Computed values

formula, space group, system, method, remark, result
Ge3Si3N8, C2, "+3% biaxial strain in the (001) plane, other dimensions held", DFT (PBEsol), -, strain energy 30.38 meV atom⁻¹; direction-averaged in-plane stress σip (positive for tension) 14.88 GPa
Sn9Si7, Cm, +3.6% biaxial strain in the (001) plane, DFT-LDA, -, strain energy 20.86 meV atom⁻¹; direction-averaged in-plane stress σip (positive for tension) 3.351 GPa
Ni3Al2, P4/mmm, +1.5% biaxial strain in the (001) plane, PET-OMat-S (machine-learned potential), -, strain energy 1.873 meV atom⁻¹; direction-averaged in-plane stress σip (positive for tension) 1.847 GPa
tetragonal BaTiO3, P4mm, -0.75% biaxial strain in the (100) plane, rigid-ion Morse (force field), doubtful, strain energy 0.959 meV atom⁻¹; direction-averaged in-plane stress σip (positive for tension) -1.622 GPa
Hg3Bi2S2Cl8, C2/m, -2% biaxial strain in the (001) plane, PBE+D3(BJ), -, strain energy 3.450 meV atom⁻¹; direction-averaged in-plane stress σip (positive for tension) -1.049 GPa
HfZrTi2Ge4Si4, C222, +0.75% uniaxial strain along [010], CHGNet 0.3.0 (machine-learned potential), -, strain energy 0.355 meV atom⁻¹; longitudinal stress in uniaxial tension (+) or compression (−) 0.894 GPa
TiVO4, I-4m2, -1% biaxial strain in the (110) plane, SevenNet-l3i5 (machine-learned potential), -, strain energy 1.156 meV atom⁻¹; direction-averaged in-plane stress σip (positive for tension) -1.652 GPa
Ge7Si9, Pm, -1.2% biaxial strain in the (010) plane, PET-OMat-S (machine-learned potential), -, strain energy 3.409 meV atom⁻¹; direction-averaged in-plane stress σip (positive for tension) -2.099 GPa